Computed values

Rb2Mg3O4 (space group C2/c) by DFT (r2SCAN) → b-axis hole mass m_h,b 4.1 m₀, hole effective mass along the c axis 10 m₀, m_h* normal to the bc plane 40 m₀
Ba2AgZn3Bi4 (space group P-4m2) by r2SCAN+rVV10 → bare Drude plasma energy 4.57 eV, lowest principal unscreened plasma frequency 0.94 eV, lowest-energy plasmon 11.12 eV, solar absorptance α_s (opaque) 46 %, fraction of daylight transmitted by a 10-nm-thick film 22 %, spectral width of the hyperbolic regime 0.56 eV
Pd2PtAl (space group Fmmm) by DFT (r2SCAN) → K_0 192 GPa
Rb2BaOs2O7 (space group I4/mmm) by DFT (r2SCAN) → V/N 14.6 A^3/atom
KLiMg2Br6 (space group C2/c) by DFT (r2SCAN) → bandgap (r2SCAN, SOC not included) 4.76 eV
Fe4RhPt (space group Cmmm) by DFT (r2SCAN) → Rh atomic magnetic moment μ(Rh) 1.03 Bohr magnetons, Pt atomic magnetic moment μ(Pt) 0.56 Bohr magnetons
AgBi (space group P21/m) by r2SCAN+rVV10 → volume-normalized absorption cross section of a small nanosphere in water (400–700 nm) 15 μm²/μm³, volume-normalized absorption cross section of a small nanosphere in water (700–1350 nm) 3.6 μm²/μm³
YScGa2 (space group Amm2) by DFT (r2SCAN) → intensity reflection coefficient at 450 nm 39 %, intensity reflection coefficient at 550 nm 47 %, intensity reflection coefficient at 633 nm 49 %, intensity reflection coefficient at 650 nm 50 %
NbCoGa (space group P-62m) by DFT (r2SCAN) → PDOS(E_F) of niobium 4d orbitals per eV per atom of Nb 0.079, PDOS(E_F) of cobalt 3d orbitals per eV per atom of Co 0.064, PDOS(E_F) of gallium 4s orbitals per eV per atom of Ga 0.003, PDOS(E_F) of gallium 4p orbitals per eV per atom of Ga 0.020
Hf2BSe (space group R-3m) by DFT (r2SCAN) → modulus of the boron nuclear quadrupole coupling e²Qq/h 0.082 MHz, highest zero-field quadrupole resonance frequency of the B nuclei 0.041 MHz, selenium electric field gradient (V_zz) 4.99 ×10²¹ V/m², asymmetry parameter η of the Se EFG tensor 0.00
Sc5MgPt4 (space group P4/mmm) by DFT (r2SCAN) → density of states at the Fermi level with spin-orbit coupling 0.50 per eV per atom, cohesive energy with SOC 5.28 eV/atom
Y5Ir4Zn (space group P4/mmm) by DFT (r2SCAN) → Im ε_inter at ħω = 0.5 eV 90, Im ε_inter at ħω = 0.75 eV 59, Im ε_inter at ħω = 1 eV 60, Im ε_inter at ħω = 1.25 eV 36, Im ε_inter at ħω = 1.5 eV 21, Im ε_inter at ħω = 2 eV 9.6